1. monoclinic As2Se3 (P21/c), interstitial Zn, with the pure elements as reservoirs: HSE06 (remark: a lower state may be missing; not checked against measurements) midgap formation energy 0.34 eV, favoured charge state with the Fermi energy at the middle of the band gap 2 e, E_f(q = +2, E_F = E_VBM) -1.71 eV, E_f(q = 0, E_F = E_VBM) 0.80 eV
2. amorphous Ga-Zn mixed oxide with a molar Ga-to-Zn ratio of 2:1, O atom (bonded to 2 Ga and 2 Zn at 1.84 to 2.15 Å), pristine structure from quench run 2: r2SCAN with semicore states (remark: such values missed their lab check; a learned potential made the glass) ¹⁷O QCC (C_Q) 2.84 MHz
3. the second intermediate in the aqueous cleavage of the B-N bond of B(OH)2-NHB(NH2)2 (a cluster model of boron nitride) by water, 3 further explicit waters, in pure water, associative path; at this point: adduct: B3LYP-D4/C-PCM d(B–N) for the bond to the leaving group 1.637 angstrom
4. the gas-phase dissociation AlH2Et → AlHEt + H: PBE0-D3(BJ)//ωB97X-D3(BJ) (remark: not checked against measurements) bond dissociation energy at 0 K 3.38 eV
5. diamond cubic Si (Fd-3m), interstitial Mn, in its lowest form at each charge: DD-r2SCAN diagonal component of the isotropic elastic dipole tensor, P_11 = P_22 = P_33 (charge state +2, E_F at VBM, positive for lattice expansion) 6.1 eV
6. β-Si3N4 (P63/m), Mg on Si's site next to O on N's site, charge 0, spin 1/2, on the N site with 3 Si at a mean 1.74 Å, about C1 symmetry, nucleus: N with 3 Si at 1.74 to 1.76 Å, 2.79 Å from the atom with the most spin: PBEsol on HSE06 geometries isotropic ¹⁴N hfcc 4.96 MHz, b(¹⁴N) in A∥ = a + 2b 4.70 MHz, ¹⁴N nuclear quadrupole coupling constant -1.40 MHz, atomic spin population (Voronoi partitioning) 0.089 electrons
7. isolated neutral Si–Zr atom pair, lowest-energy electronic solution found, vs. two non-interacting atoms: scalar-relativistic PBE0 (remark: not checked against measurements) interaction potential at an internuclear distance of 0.2 Å 10364.4 eV, interaction potential at an internuclear distance of 0.25 Å 6363.1 eV, interaction potential at an internuclear distance of 0.3 Å 4145.3 eV, interaction potential at an internuclear distance of 0.35 Å 2853.7 eV, interaction potential at an internuclear distance of 0.4 Å 2055.7 eV, interaction potential at an internuclear distance of 0.45 Å 1513.0 eV
8. otherwise H-covered 3C-SiC(001)-2×1, band of the C-H stretch of CH bonded to C and Si (2 modes per cell) at the reacting site after the step C2H2(g) → C2H2* (at the two atoms of one dimer (bare Si and bare Si)), 1.5 nm² cell: PBEsol (remark: the product may have lower forms) intensity-weighted band center in the harmonic approximation 3026 1/cm